Simulation summary

formula; space group; case; functional; remark; substitutional energy [eV]
TlMo₂O₂Cl₇; P1̄; Sc_Mo (5-fold site), substitution level 1/8; DFT-PBEsol; -; -1.32
BaAg₂SiSTe₃; P1; Sb_S, substitution level 1/4; DFT-PBEsol; -; 2.18
Nb₃VGa₂C₂; P3m1; Al_Ga (next to 6 Ga, 3 Nb and 3 V), substitution level 1/8; MACE-MPA-0 (machine-learned potential); -; 0.00
Hf₃Zn₃N; Fd3̄m; Se_N, substitution level 1/4; DFT-HSE06; -; 2.87
InGa2AlP4; P3m1; Tl substituting for In, 1 in 4; PET-OMat-S (machine-learned potential); -; 1.00
MgScGa; P31m; Cd_Ga (next to 6 Mg and 3 Sc), substitution level 1/9; MS0; doubtful: it includes the strain energy of another functional's geometry; 0.42
BaAu₃Ge; C2/m; Ag_Au (4-fold site), substitution level 1/18; SevenNet-l3i5 (machine-learned potential); -; 0.39
Al₆AsSb₅; Cm; P_Sb (site 4 of 5), substitution level 1/30; DFT-r2SCAN; -; -0.69
In₆GaAs₃Sb₄; P1; P_As (next to 1 Ga and 3 In), substitution level 1/6; PET-OMat-S (machine-learned potential); -; 0.09
TiNbMo₂; P4/mmm; Ag_Mo, substitution level 1/16; DFT-HSE06; doubtful; 0.14
Al2BAs3; I-4m2; Ga substituting for B, 1 in 5; DFT-r2SCAN; -; -2.13
CsNaSb; I4/mmm; Si_Sb, substitution level 1/10; DFT-r2SCAN; -; 2.21
Ga8PAs7; P2; Al substituting for Ga (site 3 of 4), 1 in 16; PET-OMat-S+D3(BJ) (machine-learned potential); -; -0.26
Ti₃AuH₃; Pm3̄n; Sb_Au, substitution level 1/4; PET-MAD-S 1.6 (machine-learned potential); -; -0.27
zinc-blende InP; F4̄3m; Mo_In, substitution level 1/16; DFT-PBEsol; -; 2.01
Sc₄SiTe₃; I4/mmm; Sb_Si, substitution level 1/4; DFT (LDA); doubtful: it includes the strain energy of another functional's geometry; -0.87
Mg2Cu3Ga; P63/mmc; Sn substituting for Ga, 1 in 6; DFT-r2SCAN; -; 0.56
ScHf2Rh4Zn; R-3m; Hg substituting for Zn, 1 in 4; DFT-r2SCAN; -; 0.89
beta-Ti₃Au; -; Li_Ti, substitution level 1/24; DFT-r2SCAN; -; 1.44
Sc₆Al₂O; Fm3̄m; N_O, substitution level 1/4; r2SCAN+rVV10; -; 1.97
Pt₂BiSe₃; R3̄m; In_Bi, substitution level 1/4; HSE06+D3(BJ); -; -0.64
FeCo₂PtNi₄; Pmmm; Zn_Fe, substitution level 1/4; DFT-PBEsol; -; -0.08
TiFePt₂; P4/mmm; Ru_Fe, substitution level 1/8; r2SCAN+rVV10; doubtful; -0.24
c-BAs; -; Fe_B, substitution level 1/27; DFT-r2SCAN; -; 2.65
Hf₅Co₂Pt; Fmmm; Au_Pt, substitution level 1/4; DFT-HSE06; doubtful: it relaxed to a cell whose proportions differ from the given one's by over 8%; 1.64
Cs2LiAlCl6; Fm-3m; Pb substituting for Al, 1 in 4; DFT-PBEsol; -; 3.16
Y₂Cu₄AlGe₃; P4̄m2; In_Al, substitution level 1/4; vdW-DF; doubtful: it includes the strain energy of another functional's geometry; 0.98
Na₃GaI₄; I4/mmm; Zn_Ga, substitution level 1/4; DFT-r2SCAN; -; 0.89
Na₂TcI₆; R3̄; Te_I, substitution level 1/24; optB88-vdW; doubtful: it includes the strain energy of another functional's geometry; 1.23
SnGe₃Se₃Te; R3m; Cu_Sn, substitution level 1/4; optB88-vdW; doubtful: it includes the strain energy of another functional's geometry; 0.90
YCuW₂O₈; P2/c; Ni_Cu, substitution level 1/4; DFT-r2SCAN; -; 0.27
beta-Sr2SiO4; P21/c; Ni substituting for Si, 1 in 4; r2SCAN+rVV10; -; 8.62